HSE06@PBE run on Al3P2As (space group Imm2), (100) surface, 11.8 Å film finished: electron affinity = 4.14 eV